First-principles data

Crystal  Space group  System  Method  dNN(V–O) at q = +1 [Å]  Displacement of V from the lattice site in charge state +1 [Å]  dNN(V–O) at q = 0 [Å]  Displacement of V from the lattice site in charge state 0 [Å]  dNN(V–O) at q = -1 [Å]  Displacement of V from the lattice site in charge state -1 [Å]
ZrSiO4  I41/amd  vanadium (V, which isn't a vacancy) on Si's site  r2SCAN  1.70  0.00  1.76  0.00  1.83  0.00